Computed values

## H interstitial (H_i) near the interface, o-Hf$_{0.5}$Zr$_{0.5}$O$_2$(100) on a-SiO$_2$, 2.7 Å from interface 2 in a-SiO$_2$, bonded to 1 O for q = +1 and to 1 Si + 1 Zr for q = -1
TASK results
remark: one site in one model; its depth differs with its charge; the same calculation in HSE06 missed its lab check
defect charge transition energy (+1/-1) above the valence band edge of orthorhombic Hf$_{0.5}$Zr$_{0.5}$O$_2$: 3.97 eV